Simulation summary

Hf5NiSn3 (P63/mcm)
functional: r²SCAN
volume: 20.3 Å³/atom

Pt₄B₃ (C2/c)
functional: r²SCAN
volume: 12.6 Å³/atom

Ti₂Sc₂N₃ (C2/m)
functional: r²SCAN
volume: 12.0 Å³/atom

BeIr₅Mg₂B₂ (P4/mbm)
functional: r²SCAN
volume: 12.2 Å³/atom